DFT results

Q: What does DFT-r2SCAN give for Mn₃Be₂Si₄ (C2/c, #15)?
A: The formation energy from the elements is -0.2 eV/atom.

Q: What does DFT-r2SCAN give for Fe₃InSn₅ (P6/mmm, #191)?
A: The formation energy from the elements is 0.1 eV/atom.

Task: estimate the DFT-r2SCAN result for Ca2Ti6O11N2 (Cm).
Answer: formation energy from the elements -3.0 eV/atom

Task: estimate the DFT-r2SCAN result for CeSmN2 (R-3m).
Answer: formation energy from the elements -1.7 eV/atom

Task: estimate the DFT-r2SCAN result for W3FeB3 (Cmcm).
Answer: formation energy from the elements -0.4 eV/atom

Task: estimate the DFT-r2SCAN result for Hf2ZrFeIr2Al3 (Cm).
Answer: formation energy from the elements -0.8 eV/atom

Q: What does r²SCAN+rVV10 give for Ba2ScMg2Bi4 (C2/m)?
A: The formation energy from the elements is -0.9 eV/atom.

Q: What does DFT-r2SCAN give for Sr₂Pt₆SiP (R3̄m, #166)?
A: The formation energy from the elements is -0.9 eV/atom.

Task: estimate the r²SCAN+rVV10 result for Na3InU3Se8 (R-3m).
Answer: formation energy from the elements -1.4 eV/atom

Q: What does r²SCAN+rVV10 give for C5H12F5N2P (Cc)?
A: The formation energy from the elements is -0.8 eV/atom.

Task: estimate the DFT-r2SCAN result for LiPuAsO (P4/nmm, #129).
Answer: formation energy from the elements -2.0 eV/atom

Q: What does r²SCAN+rVV10 give for SiBiP (Pc, #7)?
A: The formation energy from the elements is -0.1 eV/atom.

Task: estimate the DFT-r2SCAN result for Sr₃In (P4/mmm, #123).
Answer: formation energy from the elements -0.3 eV/atom

Task: estimate the DFT-r2SCAN result for CaZnGa₃ (I4̄m2, #119).
Answer: formation energy from the elements -0.4 eV/atom

Task: estimate the r²SCAN+rVV10 result for HgAl₂Te₃S (P1, #1).
Answer: formation energy from the elements -0.6 eV/atom

Task: estimate the DFT-r2SCAN result for PdCuZnAl (P4mm, #99).
Answer: formation energy from the elements -0.5 eV/atom

Task: estimate the DFT-r2SCAN result for Nb2PtAu (Cmmm).
Answer: formation energy from the elements -0.4 eV/atom

Q: What does r²SCAN+rVV10 give for KNaHgS₂ (Cmme, #67)?
A: The formation energy from the elements is -0.9 eV/atom.

Task: estimate the r²SCAN+rVV10 result for C₁₅H₁₈BrNO₃ (P2₁, #4).
Answer: formation energy from the elements -0.1 eV/atom

Task: estimate the r²SCAN+rVV10 result for RbPaCl5 (C2/c).
Answer: formation energy from the elements -2.3 eV/atom

Q: What does DFT-r2SCAN give for KFeIO₆ (P312, #149)?
A: The formation energy from the elements is -1.0 eV/atom.

Q: What does r²SCAN+U give for KZnMoF₆ (Imma, #74)?
A: The formation energy from the elements is -2.8 eV/atom.

Task: estimate the DFT-r2SCAN result for RbKZnH₄ (Cmcm, #63).
Answer: formation energy from the elements -0.3 eV/atom

Q: What does r²SCAN+rVV10 give for Sr₄BiSbN (Cmcm, #63)?
A: The formation energy from the elements is -1.1 eV/atom.

Task: estimate the r²SCAN+rVV10 result for CsCuHg₂Cl₈ (P1̄, #2).
Answer: formation energy from the elements -1.0 eV/atom

Q: What does DFT-r2SCAN give for PtV₄S₈ (P6₃/mmc, #194)?
A: The formation energy from the elements is -1.0 eV/atom.

Task: estimate the DFT-r2SCAN result for Ca₃AlN₃ (P6₃/m, #176).
Answer: formation energy from the elements -1.1 eV/atom

Task: estimate the r²SCAN+rVV10 result for Sn₆Te₃Se₂S (C2/m, #12).
Answer: formation energy from the elements -0.3 eV/atom

Q: What does DFT-r2SCAN give for LaMg₄Rh (Pmma, #51)?
A: The formation energy from the elements is -0.3 eV/atom.

Task: estimate the DFT-r2SCAN result for Zr₆NiSn₂H₁₀ (P6̄2c, #190).
Answer: formation energy from the elements -0.5 eV/atom

Q: What does DFT-r2SCAN give for Mo2CoRh5 (Amm2)?
A: The formation energy from the elements is -0.2 eV/atom.

Q: What does DFT-r2SCAN give for LaCo₂PN (Cmcm, #63)?
A: The formation energy from the elements is -0.9 eV/atom.